Simulation summary

compound; space group; method; mean electron mass [m_e]
AgZnF3; R-3; r2SCAN; 0.48
BeGeSb2; I-42d; r²SCAN+rVV10; 0.30
Rb4CaCd3Cl12; Im-3m; r²SCAN+rVV10; 0.38
Hg2SnF6; P-1; r²SCAN+rVV10; 0.57
CsAgMoBr6; C2; r²SCAN+U+rVV10; 7.40
Zr2OsPdSb2; I-42d; r2SCAN; 0.89
Rb3TbHo2Se6; C2/m; r²SCAN+rVV10; 0.51
KSbB2O6; Cc; r2SCAN; 0.65
BaNd2In2O7; P42/mnm; r2SCAN; 0.38
BaSbO(BO3); Pnma; r2SCAN; 0.97
Na2Li2B2O5; Cmcm; r2SCAN; 0.57
C13H15Cl2NO3Ru; P-1; r²SCAN+rVV10; 9.90